Task: estimate the HSE06-D3(BJ)//r²SCAN+rVV10 result for the reaction O-H* + HfCpCl3 → O-HfCl3* + CpH (HfCpCl3 = trichloro(cyclopentadienyl)hafnium) at a full inhibitor layer of butanethiol (bound by BuSH + OH* → C4H9S* + H2O; 3.3 per nm²), less one molecule per cell, on amorphous HfO2 with 6.7 OH per 100 Å² of surface (1.19 nm² cell) (remark: not checked against measurements; one patch of a glass that a learned potential made).
Answer: transition-state energy (relative to the separated reactants) -0.02 eV, activation barrier (from the adsorbed state) 1.66 eV, shift of the transition-state energy by the inhibitor (inhibited less uninhibited surface, each at its best site) 1.29 eV, reaction energy (from the separated reactants to the adsorbed products) -0.56 eV and reaction energy (from the separated reactants to the separated products) -0.86 eV

Task: estimate the r²SCAN+rVV10 result for the reaction MoO2Cl2 → MoOCl2* + O* at a full inhibitor layer of butanethiol (bound by BuSH → C4H9S* + ½ H2; 6.1 per nm²) on clean tungsten (110) surface (1.48 nm² cell) (remark: not checked against measurements; the inhibitors move aside, over an unknown barrier; the top may be a constrained point on the way into the layer).
Answer: transition-state energy (relative to the separated reactants) 1.83 eV and shift of the transition-state energy by the inhibitor (inhibited less uninhibited surface, each at its best site) 6.86 eV